- ScZr3Ru4 (Pmmm): r2SCAN meta-GGA perceptual lightness L* 76, a* value 3, yellowness (b*) 3, chroma (C*_ab) 4
- Nb12Pt3In (Pmmm): r2SCAN meta-GGA perceptual lightness L* 84, a* value 0.00, yellowness (b*) 0.00, chroma (C*_ab) 1
- Mg4RhAg3 (P4/mmm): r2SCAN meta-GGA perceptual lightness L* 86, a* value 4, yellowness (b*) 0.00, chroma (C*_ab) 4
- ScZnGe (Pnma): r2SCAN meta-GGA perceptual lightness L* 76, a* value 0.00, yellowness (b*) 1, chroma (C*_ab) 1